Calculated properties

Ni(111) substrate with a pseudomorphic V coating; rev-vdW-DF2 (remark: the same calculation in r2SCAN+rVV10 missed its lab check on wetting); energy per atom to add monolayer 1 from the unstrained bulk metal (negative if it wets): 0.32 eV; energy per atom to add monolayer 2 from the unstrained bulk metal: 0.14 eV; energy per atom to add monolayer 3 from the unstrained bulk metal: 0.25 eV; change in surface energy from the first monolayer, against the bulk metal: 0.98 J/m²; energy per atom to bury the first monolayer under the substrate's top layer: -0.58 eV
epitaxial Ru film lattice-matched in plane to fcc Co(110); PBEsol (remark: the same calculation in r2SCAN+rVV10 missed its lab check on wetting); energy per atom to add monolayer 1 from the unstrained bulk metal (negative if it wets): 0.57 eV; energy per atom to add monolayer 2 from the unstrained bulk metal: 0.54 eV; energy per atom to add monolayer 3 from the unstrained bulk metal: 0.63 eV; change in surface energy from the first monolayer, against the bulk metal: 1.07 J/m²; binding energy per atom of the first monolayer against free atoms (positive if bound): 7.20 eV; energy per atom to bury the first monolayer under the substrate's top layer: -0.01 eV
Ir(111) substrate with a pseudomorphic Nb coating; PBEsol (remark: the same calculation in r2SCAN+rVV10 missed its lab check on wetting); energy per atom to add monolayer 1 from the unstrained bulk metal (negative if it wets): -0.17 eV; energy per atom to add monolayer 2 from the unstrained bulk metal: 0.20 eV; energy per atom to add monolayer 3 from the unstrained bulk metal: 0.37 eV; change in surface energy from the first monolayer, against the bulk metal: -0.42 J/m²; energy per atom to bury the first monolayer under the substrate's top layer: -0.81 eV
Ir(111) substrate with a pseudomorphic W coating; r2SCAN+rVV10 (remark: this method missed its lab check on wetting); energy per atom to add monolayer 1 from the unstrained bulk metal (negative if it wets): 0.19 eV; energy per atom to add monolayer 2 from the unstrained bulk metal: 0.42 eV; energy per atom to add monolayer 3 from the unstrained bulk metal: 0.51 eV; change in surface energy from the first monolayer, against the bulk metal: 0.49 J/m²; binding energy per atom of the first monolayer against free atoms (positive if bound): 8.16 eV; energy per atom to bury the first monolayer under the substrate's top layer: -0.99 eV
Ta(100) substrate with a pseudomorphic Ag coating; RPBE (remark: the same calculation in r2SCAN+rVV10 missed its lab check on wetting); energy per atom to add monolayer 1 from the unstrained bulk metal (negative if it wets): -0.55 eV; energy per atom to add monolayer 2 from the unstrained bulk metal: -0.16 eV; energy per atom to add monolayer 3 from the unstrained bulk metal: 0.05 eV; change in surface energy from the first monolayer, against the bulk metal: -0.79 J/m²; binding energy per atom of the first monolayer against free atoms (positive if bound): 2.57 eV; energy per atom to bury the first monolayer under the substrate's top layer: 2.38 eV
pseudomorphic Al overlayer on bare TiN(111)-Ti; rev-vdW-DF2 (remark: the same calculation in r2SCAN+rVV10 missed its lab check on wetting; the slab's magnetism may be an artefact); energy per atom to add monolayer 1 from the unstrained bulk metal (negative if it wets): -0.94 eV; energy per atom to add monolayer 2 from the unstrained bulk metal: -0.08 eV; energy per atom to add monolayer 3 from the unstrained bulk metal: 0.00 eV; change in surface energy from the first monolayer, against the bulk metal: -1.96 J/m²; binding energy per atom of the first monolayer against free atoms (positive if bound): 4.29 eV
pseudomorphic Cu on Ni(110); rev-vdW-DF2 (remark: the same calculation in r2SCAN+rVV10 missed its lab check on wetting); energy per atom to add monolayer 1 from the unstrained bulk metal (negative if it wets): -0.29 eV; energy per atom to add monolayer 2 from the unstrained bulk metal: -0.03 eV; energy per atom to add monolayer 3 from the unstrained bulk metal: -0.02 eV; change in surface energy from the first monolayer, against the bulk metal: -0.54 J/m²; binding energy per atom of the first monolayer against free atoms (positive if bound): 3.89 eV
epitaxial Nb film lattice-matched in plane to the bare ZrN(100) substrate; RPBE (remark: the same calculation in r2SCAN+rVV10 missed its lab check on wetting); energy per atom to add monolayer 1 from the unstrained bulk metal (negative if it wets): 1.15 eV; energy per atom to add monolayer 2 from the unstrained bulk metal: -0.17 eV; energy per atom to add monolayer 3 from the unstrained bulk metal: -0.27 eV; change in surface energy from the first monolayer, against the bulk metal: 1.76 J/m²; binding energy per atom of the first monolayer against free atoms (positive if bound): 5.24 eV
Au(110) substrate with a pseudomorphic Re coating; PBEsol (remark: the same calculation in r2SCAN+rVV10 missed its lab check on wetting; includes a change of the substrate itself; a form with a torn or sheared substrate is lower); energy per atom to add monolayer 1 from the unstrained bulk metal (negative if it wets): 3.11 eV; energy per atom to add monolayer 2 from the unstrained bulk metal: -0.34 eV; change in surface energy from the first monolayer, against the bulk metal: 4.22 J/m²; binding energy per atom of the first monolayer against free atoms (positive if bound): 5.68 eV; energy per atom to bury the first monolayer under the substrate's top layer: -0.99 eV
pseudomorphic Ru on Ag(100); rev-vdW-DF2 (remark: the same calculation in r2SCAN+rVV10 missed its lab check on wetting); energy per atom to add monolayer 1 from the unstrained bulk metal (negative if it wets): 2.26 eV; energy per atom to add monolayer 2 from the unstrained bulk metal: -0.42 eV; energy per atom to add monolayer 3 from the unstrained bulk metal: 0.85 eV; change in surface energy from the first monolayer, against the bulk metal: 4.29 J/m²; binding energy per atom of the first monolayer against free atoms (positive if bound): 4.90 eV; energy per atom to bury the first monolayer under the substrate's top layer: -0.66 eV
Pd(100) substrate with a pseudomorphic Ag coating; RPBE (remark: the same calculation in r2SCAN+rVV10 missed its lab check on wetting; the program warned about an electronic state; the slab's magnetism may be an artefact); energy per atom to add monolayer 1 from the unstrained bulk metal (negative if it wets): -0.37 eV; energy per atom to add monolayer 2 from the unstrained bulk metal: 0.02 eV; change in surface energy from the first monolayer, against the bulk metal: -0.75 J/m²; binding energy per atom of the first monolayer against free atoms (positive if bound): 2.39 eV; energy per atom to bury the first monolayer under the substrate's top layer: 0.30 eV
W(110) substrate with a pseudomorphic Ta coating; RPBE (remark: the same calculation in r2SCAN+rVV10 missed its lab check on wetting); energy per atom to add monolayer 1 from the unstrained bulk metal (negative if it wets): -0.42 eV; energy per atom to add monolayer 2 from the unstrained bulk metal: -0.03 eV; energy per atom to add monolayer 3 from the unstrained bulk metal: 0.09 eV; change in surface energy from the first monolayer, against the bulk metal: -0.94 J/m²; binding energy per atom of the first monolayer against free atoms (positive if bound): 7.90 eV; energy per atom to bury the first monolayer under the substrate's top layer: 0.18 eV
Fe(100) substrate with a pseudomorphic Re coating; r2SCAN+rVV10 (remark: this method missed its lab check on wetting); energy per atom to add monolayer 1 from the unstrained bulk metal (negative if it wets): 0.88 eV; energy per atom to add monolayer 2 from the unstrained bulk metal: 0.08 eV; energy per atom to add monolayer 3 from the unstrained bulk metal: 0.21 eV; change in surface energy from the first monolayer, against the bulk metal: 1.72 J/m²; binding energy per atom of the first monolayer against free atoms (positive if bound): 7.08 eV; energy per atom to bury the first monolayer under the substrate's top layer: -0.44 eV
epitaxial Rh film lattice-matched in plane to the bare ZrN(100) substrate; RPBE (remark: the same calculation in r2SCAN+rVV10 missed its lab check on wetting); energy per atom to add monolayer 1 from the unstrained bulk metal (negative if it wets): 0.75 eV; energy per atom to add monolayer 2 from the unstrained bulk metal: 0.46 eV; energy per atom to add monolayer 3 from the unstrained bulk metal: -0.26 eV; change in surface energy from the first monolayer, against the bulk metal: 1.15 J/m²; binding energy per atom of the first monolayer against free atoms (positive if bound): 4.23 eV
pseudomorphic Ru on single-layer WS2; PBEsol (remark: the same calculation in r2SCAN+rVV10 missed its lab check on wetting); energy per atom to add monolayer 1 from the unstrained bulk metal (negative if it wets): 2.71 eV; energy per atom to add monolayer 2 from the unstrained bulk metal: 1.06 eV; energy per atom to add monolayer 3 from the unstrained bulk metal: 0.71 eV; change in surface energy from the first monolayer, against the bulk metal: 5.06 J/m²; binding energy per atom of the first monolayer against free atoms (positive if bound): 5.06 eV
Cu(110) substrate with a pseudomorphic Co coating; RPBE (remark: the same calculation in r2SCAN+rVV10 missed its lab check on wetting); energy per atom to add monolayer 1 from the unstrained bulk metal (negative if it wets): 0.91 eV; energy per atom to add monolayer 2 from the unstrained bulk metal: -0.11 eV; energy per atom to add monolayer 3 from the unstrained bulk metal: 0.01 eV; change in surface energy from the first monolayer, against the bulk metal: 1.53 J/m²; binding energy per atom of the first monolayer against free atoms (positive if bound): 3.44 eV; energy per atom to bury the first monolayer under the substrate's top layer: -0.33 eV
pseudomorphic Zn on Ir(111); rev-vdW-DF2 (remark: the same calculation in r2SCAN+rVV10 missed its lab check on wetting); energy per atom to add monolayer 1 from the unstrained bulk metal (negative if it wets): -0.82 eV; energy per atom to add monolayer 2 from the unstrained bulk metal: -0.09 eV; energy per atom to add monolayer 3 from the unstrained bulk metal: -0.02 eV; change in surface energy from the first monolayer, against the bulk metal: -2.04 J/m²; binding energy per atom of the first monolayer against free atoms (positive if bound): 1.93 eV; energy per atom to bury the first monolayer under the substrate's top layer: 0.42 eV
Mo(110) substrate with a pseudomorphic Nb coating; RPBE (remark: the same calculation in r2SCAN+rVV10 missed its lab check on wetting); energy per atom to add monolayer 1 from the unstrained bulk metal (negative if it wets): -0.33 eV; energy per atom to add monolayer 2 from the unstrained bulk metal: -0.05 eV; energy per atom to add monolayer 3 from the unstrained bulk metal: 0.03 eV; change in surface energy from the first monolayer, against the bulk metal: -0.75 J/m²; binding energy per atom of the first monolayer against free atoms (positive if bound): 6.72 eV; energy per atom to bury the first monolayer under the substrate's top layer: 0.13 eV
pseudomorphic Mo on TiN(111), with a full layer of O in the places of the next N; RPBE (remark: the same calculation in r2SCAN+rVV10 missed its lab check on wetting; an idealized termination); energy per atom to add monolayer 1 from the unstrained bulk metal (negative if it wets): 2.19 eV; energy per atom to add monolayer 2 from the unstrained bulk metal: -0.22 eV; energy per atom to add monolayer 3 from the unstrained bulk metal: 0.65 eV; change in surface energy from the first monolayer, against the bulk metal: 4.53 J/m²; binding energy per atom of the first monolayer against free atoms (positive if bound): 3.47 eV
Rh(100) substrate with a pseudomorphic Ta coating; RPBE (remark: the same calculation in r2SCAN+rVV10 missed its lab check on wetting); energy per atom to add monolayer 1 from the unstrained bulk metal (negative if it wets): 0.03 eV; energy per atom to add monolayer 2 from the unstrained bulk metal: -0.11 eV; energy per atom to add monolayer 3 from the unstrained bulk metal: 0.26 eV; change in surface energy from the first monolayer, against the bulk metal: 0.07 J/m²; binding energy per atom of the first monolayer against free atoms (positive if bound): 7.44 eV; energy per atom to bury the first monolayer under the substrate's top layer: -1.18 eV
pseudomorphic Os on monolayer WS2; r2SCAN+rVV10 (remark: this method missed its lab check on wetting); energy per atom to add monolayer 1 from the unstrained bulk metal (negative if it wets): 4.04 eV; energy per atom to add monolayer 2 from the unstrained bulk metal: 0.73 eV; energy per atom to add monolayer 3 from the unstrained bulk metal: 0.93 eV; change in surface energy from the first monolayer, against the bulk metal: 7.44 J/m²; binding energy per atom of the first monolayer against free atoms (positive if bound): 4.52 eV
Mo(110) substrate with a pseudomorphic Ni coating; r2SCAN+rVV10 (remark: this method missed its lab check on wetting); energy per atom to add monolayer 1 from the unstrained bulk metal (negative if it wets): -0.14 eV; energy per atom to add monolayer 2 from the unstrained bulk metal: 0.42 eV; energy per atom to add monolayer 3 from the unstrained bulk metal: 0.38 eV; change in surface energy from the first monolayer, against the bulk metal: -0.31 J/m²; binding energy per atom of the first monolayer against free atoms (positive if bound): 4.98 eV; energy per atom to bury the first monolayer under the substrate's top layer: 0.68 eV
pseudomorphic Zn overlayer on bare TiN(111)-Ti; rev-vdW-DF2 (remark: the same calculation in r2SCAN+rVV10 missed its lab check on wetting; the slab's magnetism may be an artefact); energy per atom to add monolayer 1 from the unstrained bulk metal (negative if it wets): -0.78 eV; energy per atom to add monolayer 2 from the unstrained bulk metal: -0.03 eV; energy per atom to add monolayer 3 from the unstrained bulk metal: 0.01 eV; change in surface energy from the first monolayer, against the bulk metal: -1.61 J/m²; binding energy per atom of the first monolayer against free atoms (positive if bound): 1.88 eV
Ta(110) substrate with a pseudomorphic Zn coating; PBEsol (remark: the same calculation in r2SCAN+rVV10 missed its lab check on wetting); energy per atom to add monolayer 1 from the unstrained bulk metal (negative if it wets): -0.51 eV; energy per atom to add monolayer 2 from the unstrained bulk metal: 0.03 eV; energy per atom to add monolayer 3 from the unstrained bulk metal: 0.05 eV; change in surface energy from the first monolayer, against the bulk metal: -1.07 J/m²; binding energy per atom of the first monolayer against free atoms (positive if bound): 2.09 eV; energy per atom to bury the first monolayer under the substrate's top layer: 1.10 eV
pseudomorphic Au on single-layer MoS2; rev-vdW-DF2 (remark: the same calculation in r2SCAN+rVV10 missed its lab check on wetting); energy per atom to add monolayer 1 from the unstrained bulk metal (negative if it wets): 0.98 eV; energy per atom to add monolayer 2 from the unstrained bulk metal: 0.12 eV; energy per atom to add monolayer 3 from the unstrained bulk metal: -0.06 eV; change in surface energy from the first monolayer, against the bulk metal: 1.80 J/m²; binding energy per atom of the first monolayer against free atoms (positive if bound): 2.39 eV
pseudomorphic Ti overlayer on bare WC(0001)-W; rev-vdW-DF2 (remark: the same calculation in r2SCAN+rVV10 missed its lab check on wetting); energy per atom to add monolayer 1 from the unstrained bulk metal (negative if it wets): -0.32 eV; energy per atom to add monolayer 2 from the unstrained bulk metal: -0.02 eV; energy per atom to add monolayer 3 from the unstrained bulk metal: 0.05 eV; change in surface energy from the first monolayer, against the bulk metal: -0.71 J/m²; binding energy per atom of the first monolayer against free atoms (positive if bound): 5.71 eV
Ir(111) substrate with a pseudomorphic Co coating; rev-vdW-DF2 (remark: the same calculation in r2SCAN+rVV10 missed its lab check on wetting); energy per atom to add monolayer 1 from the unstrained bulk metal (negative if it wets): 0.18 eV; energy per atom to add monolayer 2 from the unstrained bulk metal: 0.03 eV; energy per atom to add monolayer 3 from the unstrained bulk metal: 0.28 eV; change in surface energy from the first monolayer, against the bulk metal: 0.44 J/m²; binding energy per atom of the first monolayer against free atoms (positive if bound): 4.99 eV; energy per atom to bury the first monolayer under the substrate's top layer: -0.21 eV
Pd(111) substrate with a pseudomorphic Au coating; PBEsol (remark: the same calculation in r2SCAN+rVV10 missed its lab check on wetting); energy per atom to add monolayer 1 from the unstrained bulk metal (negative if it wets): -0.36 eV; energy per atom to add monolayer 2 from the unstrained bulk metal: 0.00 eV; energy per atom to add monolayer 3 from the unstrained bulk metal: 0.08 eV; change in surface energy from the first monolayer, against the bulk metal: -0.88 J/m²; binding energy per atom of the first monolayer against free atoms (positive if bound): 4.09 eV; energy per atom to bury the first monolayer under the substrate's top layer: 0.27 eV
pseudomorphic Co on Fe(110); r2SCAN+rVV10 (remark: this method missed its lab check on wetting; the reference is hcp Co, though this method puts fcc lower); energy per atom to add monolayer 1 from the unstrained bulk metal (negative if it wets): -0.26 eV; energy per atom to add monolayer 2 from the unstrained bulk metal: 0.02 eV; energy per atom to add monolayer 3 from the unstrained bulk metal: -0.05 eV; change in surface energy from the first monolayer, against the bulk metal: -0.73 J/m²
Pt(111) substrate with a pseudomorphic Ir coating; rev-vdW-DF2 (remark: the same calculation in r2SCAN+rVV10 missed its lab check on wetting); energy per atom to add monolayer 1 from the unstrained bulk metal (negative if it wets): 0.56 eV; energy per atom to add monolayer 2 from the unstrained bulk metal: -0.08 eV; energy per atom to add monolayer 3 from the unstrained bulk metal: 0.00 eV; change in surface energy from the first monolayer, against the bulk metal: 1.33 J/m²; binding energy per atom of the first monolayer against free atoms (positive if bound): 7.15 eV; energy per atom to bury the first monolayer under the substrate's top layer: -0.40 eV
V(100) substrate with a pseudomorphic Mo coating; RPBE (remark: the same calculation in r2SCAN+rVV10 missed its lab check on wetting; the slab's magnetism may be an artefact); energy per atom to add monolayer 1 from the unstrained bulk metal (negative if it wets): 0.22 eV; energy per atom to add monolayer 2 from the unstrained bulk metal: 0.12 eV; energy per atom to add monolayer 3 from the unstrained bulk metal: 0.20 eV; change in surface energy from the first monolayer, against the bulk metal: 0.39 J/m²; binding energy per atom of the first monolayer against free atoms (positive if bound): 5.43 eV; energy per atom to bury the first monolayer under the substrate's top layer: -0.24 eV
pseudomorphic Mo on Rh(110); RPBE (remark: the same calculation in r2SCAN+rVV10 missed its lab check on wetting); energy per atom to add monolayer 1 from the unstrained bulk metal (negative if it wets): 0.15 eV; energy per atom to add monolayer 2 from the unstrained bulk metal: 0.31 eV; energy per atom to add monolayer 3 from the unstrained bulk metal: 0.28 eV; change in surface energy from the first monolayer, against the bulk metal: 0.24 J/m²; binding energy per atom of the first monolayer against free atoms (positive if bound): 5.50 eV; energy per atom to bury the first monolayer under the substrate's top layer: -0.73 eV